[transition-state theory on PBEsol] single adsorbed Cu atom on Cu(100) surface-alloyed with Co to 25% of the top layer (remark: not checked against measurements; the added element's arrangement is assumed): k_hop per path along the easiest direction (T = 25 °C) = 2.6 s⁻¹, k_hop per path along the easiest direction (T = 100 °C) = 730 s⁻¹, k_hop per path along the easiest direction (T = 250 °C) = 440000 s⁻¹, k_hop per path along the easiest direction (T = 400 °C) = 1.5e+07 s⁻¹